First-principles data

formula  space group  case  theory  remark  ω_max(Γ) [cm-1]
Ba1 Co1 La1 S4  I4mm, No. 107  -  GGA-PBEsol  without LO-TO splitting  423
O2 Pd1  P6₃mc, No. 186  under biaxial strain of +1% in the (0001) plane  r²SCAN+D3(BJ)  without LO-TO splitting  600
Al1 Ga2 N4 Sc1  Cmmm, No. 65  -  GGA-PBEsol  without LO-TO splitting  682
Ba1 H6 Mg2  P4/mmm, No. 123  -  GGA-PBEsol  without LO-TO splitting  1746